Computed values

TaZn3 [P-6m2] / MS2 / density of states within about 0.2 eV of the Fermi energy: 0.511 states/eV per atom / average vF: 5.407 10⁵ m/s
VNi3 [I4/mmm], on the lattice of TaNi3 / WC (remark: doubtful: the average over energy may be far from the value at the Fermi level itself, and can even change the other way) / density of states within about 0.2 eV of the Fermi energy: 0.773 states/eV per atom
TiNiSi4 [P4/mmm], +0.8% biaxial strain in the (100) plane / HSE06 hybrid DFT / density of states within about 0.2 eV of the Fermi energy: 0.287 states/eV per atom
LaSc2NO2 [P-3m1] / r2SCAN meta-GGA / density of states within about 0.2 eV of the Fermi energy: 0.184 states/eV per atom
ZrTi3Ge2 [I4mm] / DFT-LDA / density of states within about 0.2 eV of the Fermi energy: 0.875 states/eV per atom
Hf3TiIr4 [Imm2], -1.5% biaxial strain in the (100) plane, other dimensions held / r2SCAN meta-GGA / density of states within about 0.2 eV of the Fermi energy: 0.604 states/eV per atom / energy relative to the unstrained structure: 12.75 meV atom⁻¹ / average in-plane stress (tensile positive): -8.396 GPa
ZrAuIn2 [P4/mmm] / TM / density of states within about 0.2 eV of the Fermi energy: 0.407 states/eV per atom / average vF: 5.832 10⁵ m/s
LaTi2PdIr [I4mm] / r2SCAN meta-GGA / density of states within about 0.2 eV of the Fermi energy: 0.765 states/eV per atom
NbMo2Cu [P4/mmm] / HSE06 hybrid DFT / density of states within about 0.2 eV of the Fermi energy: 0.587 states/eV per atom / average vF: 6.095 10⁵ m/s
FeNi3S4 [P-43m] / BEEF-vdW / density of states within about 0.2 eV of the Fermi energy: 0.641 states/eV per atom / spin polarization ratio near the Fermi energy: 35.56 % / maximum spin magnetic moment on a single atom: 1.365 Bohr magnetons
V3CuN [Pm-3m], on the lattice of Co3CuN / LAK / density of states within about 0.2 eV of the Fermi energy: 0.866 states/eV per atom
Ni3GaSi2 [P6/mmm] / rSCAN / density of states within about 0.2 eV of the Fermi energy: 0.332 states/eV per atom
Hf2SnS4TeSe [Cm], +3.38% shear strain between [100] and [010] / rVV10 / density of states within about 0.2 eV of the Fermi energy: 0.244 states/eV per atom / energy relative to the unstrained structure: 0.907 meV atom⁻¹ / shear stress τ: 0.330 GPa
W2AuPd3 [Pmm2] / DFT-LDA / density of states within about 0.2 eV of the Fermi energy: 0.531 states/eV per atom
SrAlO3 [Pm-3m], +3% shear strain between [110] and [001] / OFR2 / density of states within about 0.2 eV of the Fermi energy: 0.733 states/eV per atom / energy relative to the unstrained structure: 2.214 meV atom⁻¹ / shear stress τ: 2.254 GPa
Ta2WMoP4 [Pmm2] / r²SCAN+rVV10 / density of states within about 0.2 eV of the Fermi energy: 0.371 states/eV per atom
Si2GeAl [Cm], on the lattice of Si2GeSn / HSE06 hybrid DFT / density of states within about 0.2 eV of the Fermi energy: 0.282 states/eV per atom / average vF: 8.791 10⁵ m/s
Nb2WCN2 [Amm2], +1.5% shear strain between [010] and [001] / optB88-vdW / density of states within about 0.2 eV of the Fermi energy: 0.179 states/eV per atom / energy relative to the unstrained structure: 1.434 meV atom⁻¹ / shear stress τ: 2.863 GPa
AgYZn4 [P6/mmm] / MS2 / density of states within about 0.2 eV of the Fermi energy: 0.472 states/eV per atom
LiMgPtAs [F-43m] / TM / density of states within about 0.2 eV of the Fermi energy: 0.137 states/eV per atom
PtNiAl2 [P4/mmm] / HSE06 hybrid DFT / density of states within about 0.2 eV of the Fermi energy: 0.280 states/eV per atom / average vF: 9.252 10⁵ m/s
Ti6CO2 [P-31m] / LAK / density of states within about 0.2 eV of the Fermi energy: 0.720 states/eV per atom
Sr2PtAl [R3m], +1% uniaxial strain along [11-20] / HSE06 hybrid DFT / density of states within about 0.2 eV of the Fermi energy: 0.669 states/eV per atom / average vF: 5.275 10⁵ m/s / energy relative to the unstrained structure: 0.562 meV atom⁻¹ / tension-positive uniaxial stress: 0.427 GPa
Hf3ZrC2S2 [P3m1] / HSE06 hybrid DFT / density of states within about 0.2 eV of the Fermi energy: 0.163 states/eV per atom
TaSiP [P4/nmm], on the lattice of TaSiAs / rev-vdW-DF2 / density of states within about 0.2 eV of the Fermi energy: 0.263 states/eV per atom
Mo4AlC2As [P-6m2] / DFT-LDA / density of states within about 0.2 eV of the Fermi energy: 0.651 states/eV per atom
CaGeN [P4/nmm], +3% uniaxial strain along [001] / HSE06 hybrid DFT / density of states within about 0.2 eV of the Fermi energy: 0.147 states/eV per atom / energy relative to the unstrained structure: 10.64 meV atom⁻¹ / tension-positive uniaxial stress: 6.833 GPa
Ba2TiNbO6 [Fm-3m] / r²SCAN+D3(BJ)-ATM / density of states within about 0.2 eV of the Fermi energy: 0.220 states/eV per atom
Ta2CrFe [Fm-3m], +3% biaxial strain in the (001) plane, other dimensions held / HSE06 hybrid DFT / density of states within about 0.2 eV of the Fermi energy: 0.187 states/eV per atom / average vF: 4.747 10⁵ m/s / energy relative to the unstrained structure: 45.95 meV atom⁻¹ / average in-plane stress (tensile positive): 16.21 GPa
In4SbP3 [Pm-3m] / PBEsol+SOC / density of states within about 0.2 eV of the Fermi energy: 0.562 states/eV per atom
InGa2Zn [P4/mmm] / OFR2 / density of states within about 0.2 eV of the Fermi energy: 0.398 states/eV per atom
Y2CuGa3 [Cm] / HSE06 hybrid DFT / density of states within about 0.2 eV of the Fermi energy: 0.515 states/eV per atom